ωB97X-D3(BJ) gives the gas-phase protolysis MnCp2 + HI → MnCpI + CpH a Mn-I distance (new bond in the first product) of 2.52 Å, a Mn-I Mayer bond order (new bond in the first product) of 1.06, a Hirshfeld charge on the Mn in the first product of 0.36 e, a H-C distance (new bond in the second product) of 1.11 Å and a H-C Mayer bond order (new bond in the second product) of 0.92.